O vacancy with one extra H atom near the interface between (001)-oriented bixbyite In2O3 and an amorphous Al2O3 overlayer, in the amorphous Al2O3, 1.2 Å away from interface 1 by HISS (remark: one site in one model; one charge is only metastable; the passivant doesn't stay bonded at the defect; includes a wider rearrangement of the stack; its depth differs with its charge; the same calculation in HSE06 missed its lab check) -> thermodynamic charge transition level ε(+3/+1) above the valence-band maximum of bixbyite In2O3 3.69 eV